In₃Al₃N₅P (#156), +1.5% biaxial strain parallel to (0001)
functional: r2SCAN+rVV10
calculated VBM–CBM gap: 0.00 eV

Ga₂InN₃ (#146), uniaxially strained by +1.6% along [0001]
functional: PBEsol+D3
calculated VBM–CBM gap: 0.77 eV

ilmenite-type ZnTiO₃
functional: DFT-PBEsol
calculated VBM–CBM gap: 3.03 eV
expt.: band gap = 3.1 eV

A-type Lu2O3 (P-3m1)
functional: GW (G0W0@PBE)
remark: doubtful
calculated VBM–CBM gap: 4.20 eV
expt.: Lu2O3 (cubic, Ia-3): band gap = 5.8 eV

Bi2TeSe (P3m1)
functional: DFT (LDA)
remark: doubtful: the gap is so narrow that the bands may be crossed or inverted
calculated VBM–CBM gap: 0.04 eV

ferroelectric LiNbO3 (R3c), +1.6% uniaxial strain along [11-20]
functional: DFT-HSE06
calculated VBM–CBM gap: 4.83 eV
expt.: unstrained LiNbO3 (R3c): optical gap = 3.85 eV (single crystal, congruent composition, absorption edge at 322 nm)

SnGe₂Se₃ (#8), shear strain of +1.5% between the [001] and [010] directions
functional: HSEsol
calculated VBM–CBM gap: 0.33 eV

In6Al2N7P (Cm)
functional: DFT-HSE06
calculated VBM–CBM gap: 0.00 eV